Calculated properties

When CuNb4Se8 (P63/mmc) is calculated with r²SCAN+rVV10, the volume per atom is 20 Å^3/atom.